Q: What does r²SCAN give for an oxygen vacancy near the a-Al₂O₃/β-Ga₂O₃(2̄01) interface (6.0 Å into the β-Ga2O3 from interface 1) (remark: one site in one model; a metastable level in HSE06; the same calculation in HSE06 missed its lab check)?
A: The transition level above valence band of β-Ga2O3 (+2/+1) is 2.59 eV and the transition level above valence band of β-Ga2O3 (+1/0) is 1.98 eV.

Q: What does HISS give for interstitial H near the interface of amorphous SiO2 on β-Ga2O3(-201) (5.2 Å into the β-Ga2O3 from interface 1, bonded to 1 O at charge +1, bonded to 1 Ga at charge -1) (remark: one site in one model; a metastable level in HSE06; the H stays a proton, with its electrons on the stack's own atoms; the same calculation in HSE06 missed its lab check)?
A: The transition level above valence band of β-Ga2O3 (0/-1) is 3.63 eV.